DFT results

Within GGA-PBE, MgGePBi (space group R3m) (uniaxially strained by -0.8% along [1-100]) is found to have an average Fermi velocity of 7.650 10⁵ m/s and a strain energy per atom of 0.549 meV atom⁻¹. TiZr (space group Pmmn) was studied in GGA-PBE (remark: doubtful), where its average Fermi velocity equals 2.443 10⁵ m/s.